Compound	Space group	Case	Functional	Result	expt.
GeSbSe	C2/m, #12	-	r2SCAN+rVV10	density ρ 5.34 g cm⁻³; decomposition energy ΔEd (compound minus competing phases) 66 meV per atom; cohesive energy 3.28 eV per atom	-
Sc-Pt-In compound ScPtIn	P6̄2m, #189	-	r2SCAN	density ρ 10.12 g cm⁻³; decomposition energy ΔEd (compound minus competing phases) -31 meV per atom; cohesive energy 5.06 eV per atom; electronic DOS g(EF) 0.75 per eV per atom	-
Na-Sr-Bi compound NaSrBi	P6̄2m, #189	-	r2SCAN	density ρ 5.27 g cm⁻³; decomposition energy ΔEd (compound minus competing phases) -71 meV per atom; cohesive energy 2.64 eV per atom	-
titanium tin oxide TiSnO₃	I4/m, #87	-	r2SCAN	density ρ 4.95 g cm⁻³; decomposition energy ΔEd (compound minus competing phases) 51 meV per atom; cohesive energy 5.80 eV per atom	-
tungsten molybdenum rhenium carbide W₅Mo₄Re₃C₁₂	Amm2, #38	-	r2SCAN	density ρ 13.53 g cm⁻³; decomposition energy ΔEd (compound minus competing phases) 13 meV per atom; cohesive energy 7.48 eV per atom; electronic DOS g(EF) 0.18 per eV per atom	-
hafnium telluride HfTe	P6̄m2, #187	-	PBEsol	density ρ 11.21 g cm⁻³; decomposition energy ΔEd (compound minus competing phases) -13 meV per atom; electronic DOS g(EF) 0.08 per eV per atom	-
TaB	Cmcm	-	r2SCAN	density ρ 14.19 g cm⁻³; decomposition energy ΔEd (compound minus competing phases) -69 meV per atom; cohesive energy 7.91 eV per atom; electronic DOS g(EF) 0.20 per eV per atom	density = 14.2 g/cm³ (orthorhombic, 298 K)
RbKLiFeF₆	F4̄3m, #216	-	r2SCAN	density ρ 3.78 g cm⁻³; decomposition energy ΔEd (compound minus competing phases) 4 meV per atom; cohesive energy 4.28 eV per atom	-
AgRhS2	P3m1	-	r2SCAN+rVV10	density ρ 6.39 g cm⁻³; decomposition energy ΔEd (compound minus competing phases) 48 meV per atom; cohesive energy 4.19 eV per atom	-
Bi4As3Te	Pm	-	r2SCAN+rVV10	density ρ 8.43 g cm⁻³; decomposition energy ΔEd (compound minus competing phases) 66 meV per atom; cohesive energy 2.74 eV per atom; electronic DOS g(EF) 0.38 per eV per atom	-
CuBe4	I-4	-	r2SCAN	density ρ 3.87 g cm⁻³; decomposition energy ΔEd (compound minus competing phases) 5 meV per atom; cohesive energy 3.91 eV per atom; electronic DOS g(EF) 0.13 per eV per atom	-
HgGeF₆	R3̄, #148	-	r2SCAN	density ρ 6.00 g cm⁻³; decomposition energy ΔEd (compound minus competing phases) -90 meV per atom; cohesive energy 3.48 eV per atom	-
strontium tantalum oxide SrTa₃O₈	Cmmm, #65	-	r2SCAN	density ρ 8.18 g cm⁻³; decomposition energy ΔEd (compound minus competing phases) 79 meV per atom; cohesive energy 7.15 eV per atom; electronic DOS g(EF) 0.18 per eV per atom	-
rhenium ruthenium silicide ReRu₃Si₄	Im3̄m, #229	-	r2SCAN	density ρ 9.99 g cm⁻³; decomposition energy ΔEd (compound minus competing phases) 53 meV per atom; cohesive energy 6.17 eV per atom; electronic DOS g(EF) 0.35 per eV per atom	-
lithium beryllium germanide Li₂BeGe	F4̄3m, #216	-	r2SCAN+rVV10	density ρ 3.27 g cm⁻³; decomposition energy ΔEd (compound minus competing phases) 49 meV per atom; cohesive energy 3.04 eV per atom	-
thorium tin nitride ThSn₂N	Cmcm, #63	-	r2SCAN+rVV10	density ρ 8.28 g cm⁻³; decomposition energy ΔEd (compound minus competing phases) 98 meV per atom; cohesive energy 5.47 eV per atom; electronic DOS g(EF) 0.38 per eV per atom	-
copper tantalum niobium oxide Cu₂Ta₂Nb₂O₁₁	C2/c, #15	-	r2SCAN+U	density ρ 6.75 g cm⁻³; decomposition energy ΔEd (compound minus competing phases) 27 meV per atom	-
LiAl4	I4/m	-	r2SCAN	density ρ 2.37 g cm⁻³; decomposition energy ΔEd (compound minus competing phases) 38 meV per atom; cohesive energy 3.23 eV per atom; electronic DOS g(EF) 0.33 per eV per atom	-
LiSm₃SiS₇	P6₃, #173	-	HSE06	density ρ 4.75 g cm⁻³	density = 4.8 g/cm³ (hexagonal, calculated from lattice parameters)
V-Fe-Ga-Al compound V₇Fe₁₇Ga₄Al₄	I4mm, #107	-	r2SCAN	density ρ 7.18 g cm⁻³; decomposition energy ΔEd (compound minus competing phases) 64 meV per atom; cohesive energy 4.46 eV per atom; electronic DOS g(EF) 0.62 per eV per atom	-
zirconium nitride Zr₇N₈	Fm3̄m, #225	-	r2SCAN	density ρ 6.57 g cm⁻³; decomposition energy ΔEd (compound minus competing phases) 22 meV per atom; cohesive energy 7.08 eV per atom; electronic DOS g(EF) 0.19 per eV per atom	-
Cs₄TiSiAs₄	I222, #23	-	r2SCAN	density ρ 4.13 g cm⁻³; decomposition energy ΔEd (compound minus competing phases) 2 meV per atom; cohesive energy 3.08 eV per atom	-
BaNb₂O₆ (barium metaniobate)	Pbcn, #60	-	r2SCAN	density ρ 5.25 g cm⁻³; decomposition energy ΔEd (compound minus competing phases) 33 meV per atom; cohesive energy 6.64 eV per atom	BaNb2O6 (phase not stated): density = 5.44 g/cm³
zirconium nitride ZrN₂	I4/mcm, #140	-	r2SCAN	density ρ 6.57 g cm⁻³; decomposition energy ΔEd (compound minus competing phases) 456 meV per atom; cohesive energy 6.03 eV per atom; electronic DOS g(EF) 0.13 per eV per atom	-
quartz-type germanium dioxide	-	-	r2SCAN+rVV10	density ρ 4.39 g cm⁻³; cohesive energy 5.05 eV per atom	density = 4.228 g/cm³ (α-quartz type, 298 K), cohesive energy = 4.9094 eV per atom (hexagonal, 0 K)
CuAuSi3	Pmma	no spin	r2SCAN	density ρ 6.34 g cm⁻³; cohesive energy 4.21 eV per atom; electronic DOS g(EF) 0.198 per eV per atom	-
SmGaSb2	C2221	-	r2SCAN	density ρ 7.34 g cm⁻³; decomposition energy ΔEd (compound minus competing phases) 84 meV per atom; electronic DOS g(EF) 0.21 per eV per atom	density = 7.467 g/cm³ (orthorhombic, single crystal, calculated from lattice parameters, X-ray)
KTaSb₂O₆	Pc, #7	-	r2SCAN	density ρ 5.35 g cm⁻³; decomposition energy ΔEd (compound minus competing phases) 129 meV per atom; cohesive energy 5.13 eV per atom	-
scandium niobium oxide ScNb₃O₆	P6₃22, #182	-	r2SCAN	density ρ 5.77 g cm⁻³; decomposition energy ΔEd (compound minus competing phases) 13 meV per atom; cohesive energy 6.97 eV per atom	-
Y2Cu(SO4)2(TeO3)2	P-1	-	r2SCAN+U	density ρ 4.64 g cm⁻³; decomposition energy ΔEd (compound minus competing phases) -15 meV per atom	-
AgInS₂ (silver indium sulfide)	R3m, #160	-	r2SCAN	density ρ 5.43 g cm⁻³; decomposition energy ΔEd (compound minus competing phases) 59 meV per atom; cohesive energy 3.31 eV per atom	AgInS2 (chalcopyrite, I-42d): density = 5 g/cm³ (low-temperature form)
In₂Te₃ (indium(III) telluride)	Cm, #8	-	r2SCAN+rVV10	density ρ 6.22 g cm⁻³; decomposition energy ΔEd (compound minus competing phases) 41 meV per atom; cohesive energy 2.92 eV per atom	In2Te3 (F-43m): density = 5.8 g/cm³, cohesive energy = 2.72 eV per atom (heats of formation)